DFT results

| crystal | space group | functional | mean atomic volume [A^3/atom] |
|---|---|---|---|
| triclinic Bi16FeSn15O56 | No. 2 | r2SCAN meta-GGA | 14 |